DFT-PBEsol predicts that the Ge impurity on the (111) surface of Cu [Fm-3m] (Ge adatom at an hcp hollow site on the terrace, unreconstructed vicinal (557) surface, A-type steps, terrace width 12.4 Å, one Ge per 7.6 Å of step length) (remark: not checked against measurements; on a coarse k-mesh) has an energy relative to the most stable adatom site on the terrace of 0.00 eV.

DFT-PBEsol gives the solute Si on the (111) surface of Ir [Fm-3m] (unreconstructed, with the B step (close-packed, with a triangular microfacet), on the vicinal (332) surface with terraces 12.5 Å wide, one Si per 8.1 Å of step, with Si as an adatom on the terrace, in an fcc hollow) (remark: not checked against measurements; on a coarse k-mesh) an energy relative to the most stable adatom site on the terrace of 0.10 eV.